1. Fe-Ni-Rh compound Fe4NiRh5 [P4/mmm, #123]: r2SCAN average Bader volume of Fe 10.2 Å³, average Bader volume of Ni 10.8 Å³, average Bader volume of Rh 16.2 Å³
2. Gd-Mg-Tl compound Gd2MgTl [Fm-3m, #225]: r2SCAN average Bader volume of Gd 24.1 Å³, average Bader volume of Mg 21.9 Å³, average Bader volume of Tl 39.9 Å³
3. NpCuAs2 (neptunium copper arsenide) [P4/nmm, #129]: r2SCAN average Bader volume of Np 20.6 Å³, average Bader volume of Cu 12.7 Å³, average Bader volume of As 21.9 Å³
4. Mg-Bi compound MgBi2 [Cmcm, #63]: r2SCAN+rVV10 average Bader volume of Mg 7.7 Å³, average Bader volume of Bi 38.1 Å³